* Cs2 Se1 (Pnma, #62): rev-vdW-DF2 mass density 4.42 g/cm3, energy relative to competing phases -155 meV atom⁻¹ [experiment: Cs2 Se1 (phase not stated): density = 4.39 g/cm³ (pycnometric)]
* Er1 Ge1 Pd1 (Pnma, #62): DFT-PBE mass density 9.92 g/cm3, energy relative to competing phases 13 meV atom⁻¹, total DOS at the Fermi energy 0.46 per eV per atom
* Ni1 O3 Se1 (Pnma, #62): DFT-PBE mass density 5.49 g/cm3, energy relative to competing phases 35 meV atom⁻¹, cohesive energy E_c 4.06 eV per atom
* KMnI3 (Pnma): r2SCAN+U mass density 4.29 g/cm3, energy relative to competing phases 9 meV atom⁻¹